Simulation summary

| Crystal | Space group | System | Theory | Residual resistivity [μΩ cm] | Residual resistivity per defect concentration [μΩ cm per % of sites] |
|---|---|---|---|---|---|
| CoSi2 | Fm-3m, cubic | random substitution of cobalt by rhodium, 36% of Co sites, equivalent to 12.1 per 100 total lattice sites, no thermal vibrations, isotropic average | LDA + Kubo-Greenwood on PBEsol geometries | 36.4 | 3.0 |
| Rh | Fm-3m, cubic | random substitution of rhodium by argon, defect-to-lattice-site ratio 2.9:100, frozen ions, orientationally averaged | PBEsol + Kubo-Greenwood | 11.7 | 4.1 |